According to B3LYP-D4/C-PCM, the intermediate of the aqueous InF₂(H₂O)-NHIn(OH)₂(H₂O) + HF₂⁻ reaction (In–N cleavage, InN cluster model) (3 further explicit waters, etchant at 1 mol/L, a path on which the metal first binds the new group; at this point: with the bond whole and a new group other than water on the metal) has a In-N distance (bond to the leaving group) of 2.210 Å.

According to B3LYP-D4/C-PCM, the intermediate in the aqueous cleavage of the In-N bond of In(NH2)2(NH3)-NHIn(NH2)2(NH3) (a cluster model of InN) by HF2⁻ (3 further explicit waters, etchant at 1 mol/L, a path on which the metal first binds the new group; at this point: with the bond whole and a new group other than water on the metal) has a In-N distance (bond to the leaving group) of 2.249 Å.